Task: estimate the PBEsol0 result for half-Heusler TiPtGe (F-43m, no. 216).
Answer: theoretical energy gap 2.46 eV

Q: What does SevenNet-0 (machine-learned potential) give for the Mo-Ta-W compound MoTaW2 (P4mm, no. 99)?
A: The average volume per atom is 16.6 Å3/atom.